Computed values

At the MACE-MPA-0 (machine-learned potential) level, Nb3MoRu5Co3 (Pmm2) (remark: without LO-TO splitting) shows a highest-frequency Γ mode without LO–TO splitting of 214 cm-1.
According to r2SCAN, Pb3In2O6 (I4/mmm) (remark: without LO-TO splitting) has a highest-frequency Γ mode without LO–TO splitting of 590 cm-1.
According to r2SCAN, fluorite-type LaH2 (remark: without LO-TO splitting) has a highest-frequency Γ mode without LO–TO splitting of 963 cm-1.
At the MACE-MPA-0 (machine-learned potential) level, WCo3PtNi3 (P-4m2) (remark: without LO-TO splitting) shows a highest-frequency Γ mode without LO–TO splitting of 224 cm-1.
At the LDA level, ZrTiS4 (P-3m1) (remark: without LO-TO splitting) shows a highest-frequency Γ mode without LO–TO splitting of 376 cm-1.
At the PET-OMat-S (machine-learned potential) level, ScCuSTe (Pmm2) (-3% uniaxial deformation along [001]) (remark: without LO-TO splitting) shows a highest-frequency Γ mode without LO–TO splitting of 368 cm-1.
At the PET-OMat-S (machine-learned potential) level, a freestanding sheet of MoSe2 (uniaxial ΔL/L0 = -1.2% along the in-plane direction orthogonal to a shortest lattice vector) (remark: without LO-TO splitting) shows a highest-frequency Γ mode without LO–TO splitting of 347 cm-1.
At the PBEsol level, Si-II (+2% biaxial strain in (001), no Poisson relaxation) (remark: without LO-TO splitting) shows a highest-frequency Γ mode without LO–TO splitting of 301 cm-1. Experimentally, unstrained Si (Fd-3m) has a highest zone-centre phonon of 520 cm⁻¹ (Raman scattering).
At the GFN1-xTB (tight binding) level, Al3P2As (Pmm2) (+1.2% [001]/[100] shear strain) (remark: without LO-TO splitting) shows a highest-frequency Γ mode without LO–TO splitting of 417 cm-1.
At the PBEsol level, half-Heusler ZrNiGe (F-43m) (remark: without LO-TO splitting) shows a highest-frequency Γ mode without LO–TO splitting of 254 cm-1.
According to r2SCAN, HgZn3Se2Te2 (Pmm2) (+1.5% uniaxial strain along [100]) (remark: without LO-TO splitting) has a highest-frequency Γ mode without LO–TO splitting of 207 cm-1.
According to PBE, InSe (I4/mcm) (remark: without LO-TO splitting) has a highest-frequency Γ mode without LO–TO splitting of 220 cm-1. When InSe (γ (3R), R3m) is measured, the highest zone-centre phonon is 225 cm⁻¹ (single crystal, A1 nonpolar mode, Raman scattering).
According to PBE+D3(BJ), Ga2TeSe (P3m1) ((0001) in-plane biaxial strain of +0.8%) (remark: without LO-TO splitting) has a highest-frequency Γ mode without LO–TO splitting of 290 cm-1.
According to PET-OMat-S (machine-learned potential), YNbCS (R3m) (remark: without LO-TO splitting) has a highest-frequency Γ mode without LO–TO splitting of 489 cm-1.
At the MACE-MPA-0 (machine-learned potential) level, BVC2 (R3m) (remark: without LO-TO splitting) shows a highest-frequency Γ mode without LO–TO splitting of 623 cm-1.
According to MACE-MPA-0 (machine-learned potential), Li2VNbO6 (Amm2) (remark: without LO-TO splitting) has a highest-frequency Γ mode without LO–TO splitting of 891 cm-1.